Calculated properties

- cubic Cu (copper) (Fm-3m), Zn-F complex formed by replacing two Cu atoms with one Zn and one F, 108 atoms in the defect-free supercell: r²SCAN (remark: this method missed its lab check on indium's pairs in Cu and Ag) binding energy E<sub>b</sub> in the most energetically favorable arrangement identified (positive values indicate attraction) 0.093 eV
- Mo (Im-3m), W-H pair (W on Mo's site and interstitial H), 108-site supercell: r²SCAN (remark: not checked against measurements) binding energy E<sub>b</sub> in the most energetically favorable arrangement identified (positive values indicate attraction) 0.003 eV